{"formula": "BBr on Mo(110)", "xc": "RPBE//rev-vdW-DF2", "remark": "the same calculation in rev-vdW-DF2 missed its lab check", "formation energy (against BH3(g), HBr(g) and H2(g)) [eV]": -1.88}
{"formula": "fluorine-on-oxygen substitutional defect in InGaZnO4 (amorphous, 3 K/ps cooling)", "case": "n-type limit (EF at the CBM), chemical potentials set by ½F2 and ½O2, original first shell of the O site: Ga at 1.85 Å, Zn at 2.03, 2.07 and 2.09 Å", "xc": "HISS", "remark": "a learned potential made the glass; not checked against measurements; one site in one model", "formation energy (charge +1) [eV]": -0.29, "formation energy (charge -1) [eV]": 0.65}